{"compound": "WAl5", "space_group": "R-3c", "method": "r2SCAN meta-GGA", "L* value": 78, "CIE a*": 2, "b* coordinate in CIELAB colour space": 1, "C*ab": 3}
{"compound": "Cs3RbW2S8", "space_group": "P-3m1", "method": "r2SCAN+rVV10 shifted to the HSE06 gap", "refractive index at 589 nm (E ⊥ c)": 2.25, "refractive index n in the crystallographic c direction at λ = 589 nm": 2.29}
{"compound": "Pr3GeO5(PO4)", "space_group": "P2_1/c", "method": "r2SCAN meta-GGA", "remark": "4f levels left out", "E_above_hull [meV atom⁻¹]": 0.0, "calculated density [g/cc]": 5.70}
{"compound": "YCrBr6", "space_group": "C2", "method": "r2SCAN+U+rVV10", "average spin moment per Cr atom including induced moments [μ_B]": 3}
{"compound": "Y2PdSn4", "space_group": "Amm2", "method": "r2SCAN meta-GGA", "remark": "metallic, and in good metals electrons carry most of the heat", "ratio of bulk modulus to shear modulus": 2.26, "longitudinal sound velocity vL [km s⁻¹]": 3.98, "transverse elastic wave velocity vt [km s⁻¹]": 2.10, "mean sound velocity vm [km s⁻¹]": 2.35, "Debye temperature θD [K]": 239, "theoretical minimum κL [W/(m·K)]": 0.53}
{"compound": "PdPt2In2", "space_group": "C2/c", "method": "r2SCAN meta-GGA", "electric field gradient Vzz at Pd [×10²¹ V/m²]": 6.33, "EFG asymmetry parameter η at the Pd site": 0.19, "Pd quadrupolar coupling constant CQ (absolute value) [MHz]": 101, "highest nuclear quadrupole resonance frequency of palladium [MHz]": 30.1, "electric field gradient Vzz at In [×10²¹ V/m²]": 4.83, "EFG asymmetry parameter η at the In site": 0.90}
{"compound": "CaMg2Zn2Sn2", "space_group": "R-3m", "method": "r2SCAN meta-GGA", "average Bader volume per Ca atom [Å³]": 16.2, "average Bader volume per Mg atom [Å³]": 6.7, "average Bader volume per Zn atom [Å³]": 22.3, "average Bader volume per Sn atom [Å³]": 41.6}
{"compound": "Sr4GeN4", "space_group": "P21/c", "method": "r2SCAN shifted to the HSE06 gap", "refractive index at 589 nm nearly normal to the bc plane": 2.61, "n (E ∥ b, λ = 589 nm)": 2.65, "principal refractive index at 589 nm (axis inclined 3° to c)": 2.76}
{"compound": "SrGe3S4", "space_group": "Pm", "method": "r2SCAN meta-GGA", "average Bader volume per Sr atom [Å³]": 18.1, "average Bader volume per Ge atom [Å³]": 18.6, "average Bader volume per S atom [Å³]": 26.3}
{"compound": "La4GePTe2", "space_group": "P2/m", "method": "r2SCAN+rVV10", "remark": "metallic, and in good metals electrons carry most of the heat", "ratio of bulk modulus to shear modulus": 1.74, "longitudinal sound velocity vL [km s⁻¹]": 4.32, "transverse elastic wave velocity vt [km s⁻¹]": 2.47, "mean sound velocity vm [km s⁻¹]": 2.74, "Debye temperature θD [K]": 258, "theoretical minimum κL [W/(m·K)]": 0.52}
{"compound": "SrMgGaAl2", "space_group": "Imm2", "method": "r2SCAN meta-GGA", "elastic shear modulus [GPa]": 44.4, "E [GPa]": 104, "Poisson ratio (ν)": 0.17, "calculated density [g/cc]": 3.43, "bulk modulus [GPa]": 52.9, "A^U": 0.11}
{"compound": "Sc3IrIn3Si2", "space_group": "P-62m", "method": "r2SCAN meta-GGA", "electronic density of states N(EF) with SO coupling [per eV per atom]": 0.27}